Computed values

- (0001) surface of β-Si3N4 bearing 6.0 Si-H bonds and 6.0 NH groups per square nanometer, reaction RuO4 → RuO4(H)* (in which the surface's Si-H bond parts, with what it took from the surface in brackets), 1.50 nm² supercell: optB88-vdW//r2SCAN+rVV10 (remark: r2SCAN+rVV10 missed its lab check on barriers; the path was followed in a higher electronic state) TS energy relative to separated reactants -0.14 eV
- clean Mo(110) surface, reaction Mo(cht)(CO)3 → Mo(cht)(CO)2* + CO* (Mo(cht)(CO)3 = tricarbonyl(cycloheptatriene)molybdenum) at a full inhibitor layer of 3-hexyne (bound by hexyne → C6H9* + ½ H2; 3.3 per nm²), less one molecule per cell,, 1.54 nm² supercell: rev-vdW-DF2//r2SCAN+rVV10 (remark: not checked against measurements; a spectator ligand has slipped on or left its metal; from a constrained structure, not a true saddle) TS energy relative to separated reactants -1.92 eV, transition-state destabilization by the inhibitor (positive if raised), inhibited minus uninhibited surface at their respective best sites 3.02 eV
- a-SiO2 slab with 4.1 surface OH per nm², reaction [CHO2]* + Hf(NMe2)4 → NMe2* + [CHO2]Hf(NMe2)3 (Hf(NMe2)4 = tetrakis(dimethylamido)hafnium) at a full inhibitor layer of HCOOH (bound by HCOOH + OH* → CHO2* + H2O; 4.1 per nm²), less one molecule per cell,, 1.45 nm² supercell: HSE06-D3(BJ)//r2SCAN+rVV10 (remark: not checked against measurements; a higher saddle may lie on the way; one patch of a glass that a learned potential made; the slab has a lower form) TS energy relative to separated reactants 0.06 eV, reaction barrier from the adsorbed state 1.05 eV
- bare Ru(0001), reaction Ru(PhEt)(Et-chd) → Ru(PhEt)* + Et-chd* (Ru(PhEt)(Et-chd) = (1-ethyl-1,4-cyclohexadiene)(ethylbenzene)ruthenium) at a full inhibitor layer of aniline (bound by aniline → C6H6N* + ½ H2; 1.9 per nm²), less one molecule per cell,, 1.57 nm² cell: optB88-vdW//r2SCAN+rVV10 (remark: not checked against measurements; from a constrained structure, not a true saddle) TS energy relative to separated reactants -0.64 eV, reaction barrier from the adsorbed state 1.95 eV, transition-state destabilization by the inhibitor (positive if raised), inhibited minus uninhibited surface at their respective best sites 1.18 eV
- bare W(110), reaction Mo(PhEt)2 → C16H19Mo* + H* (by C-H scission; Mo(PhEt)2 = bis(ethylbenzene)molybdenum) at a full inhibitor layer of aniline (bound by aniline → C6H6N* + ½ H2; 2.0 per nm²), less one molecule per cell,, 1.48 nm² cell: optB88-vdW//r2SCAN+rVV10 (remark: not checked against measurements; a structure isn't fully relaxed) TS energy relative to separated reactants -2.61 eV, transition-state destabilization by the inhibitor (positive if raised), inhibited minus uninhibited surface at their respective best sites 0.28 eV, reaction energy from the separated reactants to the adsorbed products -3.05 eV
- a-Al2O3 slab with 7.2 surface OH per nm², reaction Mo(CO)6 → Mo(CO)5* + CO at a full inhibitor layer of 1,2,4-triazole (bound by triazole + OH* → C2H2N3* + H2O; 2.7 per nm²), 1.11 nm² supercell: optB88-vdW//r2SCAN+rVV10 (remark: not checked against measurements; one patch of a glass that a learned potential made; the slab has a lower form) TS energy relative to separated reactants 0.51 eV, reaction barrier from the adsorbed state 1.46 eV, reaction energy from the separated reactants to the adsorbed products 0.09 eV, reaction energy from the separated reactants to the separated products 0.44 eV
- clean (100)-oriented TiN surface, reaction HfCl4 → HfCl3* + Cl* at a full inhibitor layer of bis(dimethylamino)dimethylsilane (bound by SiMe2(NMe2)2 → SiC4H12N* + C2H6N*; 1.1 per nm²), 1.78 nm² supercell: rev-vdW-DF2//r2SCAN+rVV10 (remark: not checked against measurements) TS energy relative to separated reactants -1.90 eV, transition-state destabilization by the inhibitor (positive if raised), inhibited minus uninhibited surface at their respective best sites -0.23 eV
- a-HfO2 slab with 6.7 surface OH per nm², reaction O-H* + Hf(MeCp)2Me(OMe) → O-Hf(MeCp)2Me* + MeOH (Hf(MeCp)2Me(OMe) = methoxo(methyl)bis(methylcyclopentadienyl)hafnium) at a full inhibitor layer of acetylacetone (enol) (bound by Hacac + OH* → C5H7O2* + H2O; 3.3 per nm²), less one molecule per cell,, 1.19 nm² supercell: r2SCAN+rVV10 (remark: not checked against measurements; a spectator ligand has slipped on or left its metal; one patch of a glass that a learned potential made) TS energy relative to separated reactants 1.36 eV, reaction barrier from the adsorbed state 2.23 eV, transition-state destabilization by the inhibitor (positive if raised), inhibited minus uninhibited surface at their respective best sites 2.07 eV